{"formula": "amorphous InGaZnO4 (cooled at 3 K/ps)", "case": "O atom (neighbours Ga at 1.87 Å (which has 4 O), Zn at 1.93 Å (4 O), Zn at 2.06 Å (4 O), Zn at 2.20 Å (4 O); 2.64 Å from the defect) at an O vacancy (charge +1; the missing O was bonded to 1 In, 1 Ga and 2 Zn; nearest metals Zn at 1.9 Å, Ga at 2.0 Å, In at 2.5 Å, Zn at 2.9 Å and Ga at 3.7 Å)", "xc": "LAK on r²SCAN geometries", "remark": "a learned potential made the glass; this form is never the stable one in HSE06", "s-orbital spin population in the atom's PAW sphere [electrons]": 0.007, "p component of the local spin magnetization in the PAW sphere [electrons]": 0.056}